Computed values

tetragonal InZn2AgS4 (I-42m), (110) slab
functional: LDA
surface energy: 0.58 J/m2

monoclinic ordered BeGe0.5Si0.5N2 (Pc)
functional: HSE06
theoretical least direct gap: 6.17 eV
theoretical band gap with spin-orbit coupling: 6.10 eV
density: 4.17 g/cm³
energy above competing phases: 3 meV/atom

tetragonal Ag4Tl5Te4 (I4/m)
functional: r2SCAN+rVV10
shear modulus: 12 GPa
Young's modulus: 31 GPa

W2AlSi3 (P4mm), (001) surface
functional: the study of adsorption in HSE06 (starting from r2SCAN's structures)
adsorption energy of O by HSE06: -1.084 eV